Task: estimate the r2SCAN (on a learned potential's structures, which DFT didn't relax again where its forces were small, with any size correction from that potential's own relaxations) result for the lithium gallium germanide LiGaGe [P6_3mc] (ion: Li, by: vacancy, directions: 1).
Answer: migration barrier for Li by vacancies along the easiest path 0.49 eV